DFT results

SevenNet-l3i5 (machine-learned potential) gives C2 Cd1 Sn1 Ti4 in P-6m2 a modulus of rigidity (Hill average) of 56.03 GPa, a VRH-averaged elastic modulus E of 145.1 GPa, a C11 of 209.7 GPa, a C12 of 85.56 GPa, a C13 of 65.58 GPa and a C33 of 209.0 GPa. DFT-PBEsol predicts that Al1 C3 Mo4 in P63/mmc has a calculated band gap of 0.00 eV. DFT-PBE gives Ga1 K3 Se3 in P21/c a cell length a of 8.191 Å, a b-axis length of 13.38 Å, a c-axis length of 10.55 Å, a crystal density of 3.080 g cm⁻³, an average nearest-neighbor distance ⟨dNN⟩ of 2.814 Å and a conventional unit cell angle β of 127.7 °. DFT-r2SCAN predicts that C2 Mo1 Ti1 in P4/mmm has a C13 of 127.2 GPa, a C33 of 696.2 GPa, a C44 of 195.4 GPa, a Hill-averaged Poisson ratio of 0.213, a speed of sound (longitudinal, polycrystalline) of 9.406 km/s and a polycrystalline shear wave velocity of 5.681 km/s. PBE+D3(BJ) gives Re1 S2 Te2 W1 in P-6m2 (on the lattice of VReS2Te2) a calculated band gap of 0.00 eV. SCAN gives ordered Zr0.5Ti0.5N in P-3m1 a DOS within ~0.2 eV of EF of 0.382 states/eV per atom. DFT-PBE gives ordered Ge0.25Si0.75 in P3m1 a C33 of 192.7 GPa and a C44 of 46.91 GPa. DFT-PBE predicts that Al3 As2 P1 in P3m1 has an electron band mass of 0.33 m₀. DFT-PBEsol gives Mg5 O6 Zn1 in Cmmm (at 12 GPa) a mh* (harmonic average over directions) of 0.794 m₀. MACE-MPA-0 (machine-learned potential) gives Ge1 O3 Zn1 in Ibam a volume of 14.6 Å3/atom. PET-MAD-S 1.6+D3(BJ) (machine-learned potential) predicts that Mo4S5Se3 in P3m1 (+1% biaxial strain in the (0001) plane) has a volume of 19.1 Å3/atom. DFT (LDA) predicts that AuBe5-type LuCu5 (-2% biaxial strain in the (001) plane) has a DOS within ~0.2 eV of EF of 0.514 states/eV per atom. DFT-PBE gives ScAl2As3 in P-6m2 a formation energy from the elements of -0.55 eV per atom. r2SCAN+D3(BJ) predicts that ordered Hf0.5Zr0.5Se1.5Te0.5 in P3m1 (+1% biaxial strain in the (0001) plane) has a strain along the (0001) plane normal of -0.500 %. DFT-PBE gives TiNiSi-type MnNiGe (+1.2% uniaxial strain along [010]) a volume of 13.1 Å3/atom. PBE0@PBE gives SrAs2O6 in P-31m (at 8 GPa) a calculated Eg (direct) of 7.067 eV.